Calculated properties

## SnSi3 (C2/m)
HISS results
theoretical band gap: 0.79 eV

## monoclinic FrTlIBr (P2/m)
hybrid DFT (HSE06) results
theoretical band gap: 3.75 eV

## cubic ordered Ca0.25Ba0.75 (Fm-3m)
hybrid DFT (HSE06) results
theoretical band gap: 0.00 eV

## orthorhombic ScSO (Cmce)
MGGAC results
theoretical band gap: 1.45 eV

## Cu2TlAlSe4 (I-4)
DFT (PBEsol) results
theoretical band gap: 0.00 eV

## rhombohedral Mg3Zn4S5Se2 (R3m), +3.6% [0001]/[11-20] shear strain
sX-LDA results
theoretical band gap: 2.56 eV

## orthorhombic TiCuAl6 (Cmmm)
DFT (r2SCAN) results
theoretical band gap: 0.00 eV

## orthorhombic HCl (Cmc21), at p = 1 GPa
HSE06+D3 results
theoretical band gap: 7.38 eV